Calculated properties

| Crystal | Symmetry | Functional | E_form [eV per atom] |
|---|---|---|---|
| ThCoH4 | P21/m | r2SCAN | -0.43 |
| CsNa2FeAs2 | C2/m | r2SCAN | -0.45 |
| cubic Cs2TlLaI6 | Fm-3m | HSEsol | -1.47 |
| rhombohedral TiTeI | R3m | r2SCAN+rVV10 | -0.90 |
| orthorhombic K2TiF5 | Pmmm | r2SCAN+U | -3.38 |
| tetragonal Gd2Bi | I4/mmm | r2SCAN | -0.81 |
| hexagonal Sc7As3 | P63mc | r2SCAN | -0.99 |
| monoclinic Cu3Au2O6 | C2 | r2SCAN | -0.46 |
| tetragonal Ti2FeGa8 | P4/mmm | r2SCAN | -0.28 |
| Zr2N2S | P-3m1 | HSE06 | -1.87 |
| monoclinic AgAu(CN)4 | P2/c | r2SCAN | 0.56 |
| orthorhombic Rb2InGaH4 | Pmma | r2SCAN | -0.26 |